compound; method; shortest interfacial contact distance [angstrom]; dipole potential step across the interface [eV]
HfB2(11-20) (P6/mmm) on top of SrIn2O4(100) (Pnma); r2SCAN+rVV10; 1.44; 0.51
Ga(100) (Cmce) on top of BeO(10-10) (P63mc); r2SCAN+rVV10; 2.26; 0.77
Im-3m Na(110) on I-42m Cu2ZnGeS4(110); r2SCAN+rVV10; 2.69; -2.07
Pd3B(010) (Pnma) on top of TiO2(110) (P42/mnm); r2SCAN+rVV10; 2.08; -0.82